DFT (r2SCAN) gives an O atom (of a hydroxyl; neighbours Zn at 1.97 Å (which has 4 O), Zn at 2.10 Å (3 O), Zn at 2.12 Å (4 O); H at 0.973 Å; 0.97 Å from the defect) at interstitial H (charge -1; as a hydroxyl; nearest metals Zn at 2.6 Å, Zn at 2.7 Å, Zn at 2.9 Å, Ga at 3.0 Å and In at 3.2 Å) in a-InGaZnO (In:Ga:Zn = 1:3:6) (remark: not checked against measurements; a learned potential made the glass; it may ionize in a larger cell; metals trap two of the electrons, and in HSE06 such forms are almost never as stable as charge +1; without the cell's charged background, about 0.2 eV higher per unit of positive charge; with the core hole its sign may differ) an O 1s BE shift (initial state only) vs. mean O BE of the defect-free film of 0.16 eV and an O 1s BE shift (initial state only, same atom, defective minus pristine) of 0.39 eV.
DFT (r2SCAN) predicts that an O atom (bonded to 3 In and 1 Zn; 3.93 Å from the defect) at an O vacancy holding two H (charge +2; as one H on metal and a hydroxyl; the missing O was bonded to 3 In and 1 Zn; nearest metals Zn at 1.8 Å, In at 2.2 Å, In at 2.3 Å, In at 2.8 Å and In at 3.0 Å) in a-InZnO (In:Zn = 1:1) (remark: not checked against measurements; a learned potential made the glass; without the cell's charged background, about 0.2 eV higher per unit of positive charge; with the core hole its sign may differ) has an O 1s BE shift (initial state only) vs. mean O BE of the defect-free film of 0.06 eV and an O 1s BE shift (initial state only, same atom, defective minus pristine) of 0.10 eV.
DFT (r2SCAN) gives an O atom (bonded to 1 In and 2 Ga; 3.74 Å from the defect) at an O vacancy holding two H (charge 0; as two H on metals; the missing O was bonded to 1 In and 2 Ga; nearest metals Ga at 1.6 Å, Ga at 2.1 Å, In at 2.4 Å, Ga at 3.2 Å and Ga at 3.6 Å) in a-InGaO (In:Ga = 1:5) (remark: not checked against measurements; a learned potential made the glass; with the core hole its sign may differ) an O 1s BE shift (initial state only) vs. mean O BE of the defect-free film of 0.01 eV and an O 1s BE shift (initial state only, same atom, defective minus pristine) of -0.07 eV.
DFT (r2SCAN) gives an O atom (bonded to 1 In and 3 Zn; 3.21 Å from the defect) at an O vacancy (charge +2; the missing O was bonded to 4 Zn; nearest metals Zn at 1.7 Å, Zn at 2.4 Å, Zn at 2.7 Å, Zn at 2.9 Å and In at 3.1 Å) in a-InZnO (In:Zn = 1:5) (remark: not checked against measurements; a learned potential made the glass; includes a lasting rearrangement of the glass; without the cell's charged background, about 0.2 eV higher per unit of positive charge; with the core hole its sign may differ) an O 1s BE shift (initial state only) vs. mean O BE of the defect-free film of 0.50 eV and an O 1s BE shift (initial state only, same atom, defective minus pristine) of 0.24 eV.
DFT (r2SCAN) gives an O atom (bonded to 1 In, 2 Ga and 1 Zn; 3.39 Å from the defect) at an O vacancy with one H 2.6 Å away (charge -1; as H on metal; the missing O was bonded to 3 In and 1 Zn; the metals nearest to the vacant site are Ga at 1.7 Å, In at 1.7 Å, In at 2.5 Å, In at 2.9 Å and Zn at 3.2 Å) in a-InGaZnO (In:Ga:Zn = 4:1:1) (remark: not checked against measurements; a learned potential made the glass; metals trap two of the electrons, and in HSE06 such forms are almost never as stable as charge +1; without the cell's charged background, about 0.2 eV higher per unit of positive charge; with the core hole its sign may differ) an O 1s BE shift (initial state only) vs. mean O BE of the defect-free film of 0.09 eV and an O 1s BE shift (initial state only, same atom, defective minus pristine) of -0.15 eV.
DFT (r2SCAN) gives an O atom (bonded to 4 Zn; 2.71 Å from the defect) at an O vacancy (charge 0; the missing O was bonded to 4 Zn; nearest metals Zn at 1.4 Å, Zn at 1.4 Å, Zn at 1.7 Å, Zn at 3.1 Å and Zn at 3.4 Å) in amorphous Ga-Zn oxide (Ga:Zn = 1:2) (remark: not checked against measurements; a learned potential made the glass; with the core hole its sign may differ) an O 1s BE shift (initial state only) vs. mean O BE of the defect-free film of 0.00 eV and an O 1s BE shift (initial state only, same atom, defective minus pristine) of -0.10 eV.
DFT (r2SCAN) gives an O atom (bonded to 3 In and 1 Ga; 2.71 Å from the defect) at an O vacancy holding one H (charge +1; as H on metal; the missing O was bonded to 2 In and 1 Ga; nearest metals In at 1.9 Å, In at 2.1 Å, Ga at 2.7 Å, Ga at 3.1 Å and Ga at 3.4 Å) in a-InGaZnO (In:Ga:Zn = 3:2:1) (remark: not checked against measurements; a learned potential made the glass; without the cell's charged background, about 0.2 eV higher per unit of positive charge; with the core hole its sign may differ) an O 1s BE shift (initial state only) vs. mean O BE of the defect-free film of -0.19 eV and an O 1s BE shift (initial state only, same atom, defective minus pristine) of 0.04 eV.
DFT (r2SCAN) gives an O atom (bonded to 1 In and 2 Ga; 2.60 Å from the defect) at an O vacancy with one H 2.9 Å away (charge -1; as H on metal; the missing O was bonded to 2 Ga and 1 Zn; the metals nearest to the vacant site are In at 2.1 Å, In at 2.1 Å, Zn at 2.2 Å, Zn at 3.3 Å and Ga at 3.4 Å) in a-InGaZnO (In:Ga:Zn = 2:1:2) (remark: not checked against measurements; a learned potential made the glass; it may ionize in a larger cell; metals trap two of the electrons, and in HSE06 such forms are almost never as stable as charge +1; includes a lasting rearrangement of the glass; without the cell's charged background, about 0.2 eV higher per unit of positive charge; with the core hole its sign may differ) an O 1s BE shift (initial state only) vs. mean O BE of the defect-free film of -0.04 eV and an O 1s BE shift (initial state only, same atom, defective minus pristine) of -0.28 eV.
DFT (r2SCAN) predicts that an O atom (bonded to 3 Ga; 3.62 Å from the defect) at an O vacancy with one H 2.4 Å away (charge -1; as H on metal; the missing O was bonded to 4 Ga; the metals nearest to the vacant site are Ga at 1.2 Å, Ga at 1.5 Å, Ga at 3.2 Å, Ga at 3.4 Å and Ga at 3.4 Å) in amorphous Ga<sub>2</sub>O<sub>3</sub> (a-Ga<sub>2</sub>O<sub>3</sub>) (remark: not checked against measurements; a learned potential made the glass; metals trap two of the electrons; without the cell's charged background, about 0.2 eV higher per unit of positive charge; with the core hole its sign may differ) has an O 1s BE shift (initial state only) vs. mean O BE of the defect-free film of 0.17 eV and an O 1s BE shift (initial state only, same atom, defective minus pristine) of -0.13 eV.
DFT (r2SCAN) gives an O atom (bonded to 3 In; to 3 In and 1 Zn without the defect; 3.07 Å from the defect) at an O vacancy holding two H (charge 0; as two H on metals; the missing O was bonded to 2 In and 2 Zn; nearest metals Zn at 2.1 Å, In at 2.3 Å, In at 2.5 Å, In at 3.0 Å and Zn at 3.3 Å) in amorphous In-Zn oxide (In:Zn = 2:1) (remark: not checked against measurements; a learned potential made the glass; includes a lasting rearrangement of the glass; with the core hole its sign may differ) an O 1s BE shift (initial state only) vs. mean O BE of the defect-free film of -0.48 eV and an O 1s BE shift (initial state only, same atom, defective minus pristine) of -0.55 eV.
DFT (r2SCAN) gives an O atom (bonded to 1 In and 3 Zn; 3.01 Å from the defect) at interstitial H (charge -1; as a hydroxyl; nearest metals Zn at 2.4 Å, Zn at 2.9 Å, In at 2.9 Å, Zn at 2.9 Å and In at 3.0 Å) in a-InZnO (In:Zn = 1:3) (remark: not checked against measurements; a learned potential made the glass; it may ionize in a larger cell; metals trap two of the electrons, and in HSE06 such forms are almost never as stable as charge +1; includes a lasting rearrangement of the glass; without the cell's charged background, about 0.2 eV higher per unit of positive charge; with the core hole its sign may differ) an O 1s BE shift (initial state only) vs. mean O BE of the defect-free film of 0.16 eV and an O 1s BE shift (initial state only, same atom, defective minus pristine) of 0.09 eV.
DFT (r2SCAN) predicts that an O atom (bonded to 2 In and 1 Ga; 2.51 Å from the defect) at an O vacancy (charge +2; the missing O was bonded to 1 In, 1 Ga and 2 Zn; nearest metals Ga at 2.5 Å, In at 2.6 Å, Zn at 2.6 Å, Zn at 3.4 Å and Ga at 3.5 Å) in a-InGaZnO (In:Ga:Zn = 1:2:1) (remark: not checked against measurements; a learned potential made the glass; without the cell's charged background, about 0.2 eV higher per unit of positive charge; with the core hole its sign may differ) has an O 1s BE shift (initial state only) vs. mean O BE of the defect-free film of 0.44 eV and an O 1s BE shift (initial state only, same atom, defective minus pristine) of 0.24 eV.
DFT (r2SCAN) predicts that an O atom (bonded to 2 In and 1 Ga; 3.10 Å from the defect) at interstitial H (charge -1; as H on metal; nearest metals In at 1.8 Å, Ga at 2.3 Å, In at 2.9 Å, In at 2.9 Å and In at 3.7 Å) in amorphous In-Ga-Zn oxide (In:Ga:Zn = 10:1:1) (remark: not checked against measurements; a learned potential made the glass; usually not the lowest form at this charge; without the cell's charged background, about 0.2 eV higher per unit of positive charge; with the core hole its sign may differ) has an O 1s BE shift (initial state only) vs. mean O BE of the defect-free film of -0.27 eV and an O 1s BE shift (initial state only, same atom, defective minus pristine) of -0.10 eV.
DFT (r2SCAN) gives an O atom (bonded to 1 In, 1 Ga and 2 Zn; to 1 In, 1 Ga and 1 Zn without the defect; 3.18 Å from the defect) at interstitial H (charge +1; as a hydroxyl; nearest metals Ga at 2.4 Å, In at 2.6 Å, In at 2.7 Å, Zn at 2.8 Å and In at 3.0 Å) in amorphous In-Ga-Zn oxide (In:Ga:Zn = 3:1:1) (remark: not checked against measurements; a learned potential made the glass; without the cell's charged background, about 0.2 eV higher per unit of positive charge; with the core hole its sign may differ) an O 1s BE shift (initial state only) vs. mean O BE of the defect-free film of -0.69 eV and an O 1s BE shift (initial state only, same atom, defective minus pristine) of -0.13 eV.
DFT (r2SCAN) gives an O atom (bonded to 4 In; 3.04 Å from the defect) at an O vacancy with one H 3.6 Å away (charge -1; as H on metal; the missing O was bonded to 3 In and 1 Ga; the metals nearest to the vacant site are Ga at 1.3 Å, In at 1.7 Å, In at 2.6 Å, In at 2.6 Å and In at 3.7 Å) in amorphous In-Ga oxide (In:Ga = 3:1) (remark: not checked against measurements; a learned potential made the glass; metals trap two of the electrons, and in HSE06 such forms are almost never as stable as charge +1; without the cell's charged background, about 0.2 eV higher per unit of positive charge; with the core hole its sign may differ) an O 1s BE shift (initial state only) vs. mean O BE of the defect-free film of -0.32 eV and an O 1s BE shift (initial state only, same atom, defective minus pristine) of -0.01 eV.
DFT (r2SCAN) predicts that an O atom (bonded to 3 In and 1 Ga; 3.55 Å from the defect) at interstitial H (charge -1; as a hydroxyl; nearest metals In at 2.1 Å, In at 2.4 Å, In at 2.4 Å, In at 2.7 Å and In at 2.8 Å) in amorphous In-Ga oxide (In:Ga = 2:1) (remark: not checked against measurements; a learned potential made the glass; the structure isn't a minimum in HSE06; it may ionize in a larger cell; metals trap two of the electrons, and in HSE06 such forms are almost never as stable as charge +1; without the cell's charged background, about 0.2 eV higher per unit of positive charge; with the core hole its sign may differ) has an O 1s BE shift (initial state only) vs. mean O BE of the defect-free film of 0.00 eV and an O 1s BE shift (initial state only, same atom, defective minus pristine) of -0.02 eV.